Simulation summary

[r2SCAN+rVV10] a-GeS2, one H2O molecule, transition-state structure in one cell's limiting constriction, whose centre lies 1.6 Å from the nearest atom of the undistorted network, shortest contact 2.27 Å from guest H to host S (remark: a learned potential made the glass; a lower path may be missing): highest harmonic frequency from the guest-only partial Hessian = 3760 1/cm, ω_harm of the guest (2nd highest mode, fixed host) = 3650 1/cm, guest harm. vib. freq. (3rd highest, glass fixed) = 1600 1/cm, harmonic wavenumber ν̃ of the 4th highest guest mode in a rigid glass matrix = 390 1/cm, harmonic wavenumber ν̃ of the 5th highest guest mode in a rigid glass matrix = 360 1/cm, harmonic wavenumber ν̃ of the 6th highest guest mode in a rigid glass matrix = 240 1/cm
[r2SCAN+rVV10] amorphous GeSe2, one CO molecule, at one cell's bottleneck, centred 2.44 Å from the nearest atom of the undisturbed glass, closest contact O to Se 2.87 Å, at the transition state (remark: a learned potential made the glass; what the saddle joins is unconfirmed; the top is approximate, as no saddle converged): highest harmonic frequency from the guest-only partial Hessian = 2130 1/cm, ω_harm of the guest (2nd highest mode, fixed host) = 210 1/cm, guest harm. vib. freq. (3rd highest, glass fixed) = 200 1/cm, harmonic wavenumber ν̃ of the 4th highest guest mode in a rigid glass matrix = 130 1/cm, harmonic wavenumber ν̃ of the 5th highest guest mode in a rigid glass matrix = 100 1/cm
[r2SCAN+rVV10] a-Ta2O5, one Kr atom, at one cell's bottleneck, in a ring of 6 Ta and 6 O atoms, centred 1.67 Å from the nearest atom of the undisturbed glass, closest contact Kr to O 2.55 Å, at the transition state (remark: a learned potential made the glass; bonds of the glass change; the energy may include a settling of the glass): highest harmonic frequency from the guest-only partial Hessian = 220 1/cm, ω_harm of the guest (2nd highest mode, fixed host) = 160 1/cm